DFT results

| crystal | symmetry | case | method | remark | result |
|---|---|---|---|---|---|
| In2Sc3N5 | Immm | - | PBEsol | - | effective mass of electrons 0.29 m_e |
| Al2Si2O7 | C2/c | (001) facet, 13.2 Å thin film | PBE | - | conduction band minimum below the vacuum level 2.0 eV |
| CdI2-type palladium ditelluride | - | (11-20) facet, 4.0 Å thin film | r²SCAN | doubtful: it includes the strain energy of another functional's geometry | surface energy σ 0.5 J/m^2 |
| 1T-titanium diselenide | P-3m1 | point defect In_Ti, 1 out of 9 | r2SCAN+rVV10 | - | ΔE_sub 3.2 eV |